{"formula": "an N vacancy with added O near the interface of Si3N4 on the polar faces of Al0.25Ga0.75N", "case": "1.4 Å into the amorphous Si3N4 from interface 2, the N face, (000-1), of Al0.25Ga0.75N against Si3N4", "xc": "HISS", "remark": "one site in one model; the same calculation in HSE06 missed its lab check", "transition level above valence band of Al0.25Ga0.75N (+1/-1) [eV]": 3.59}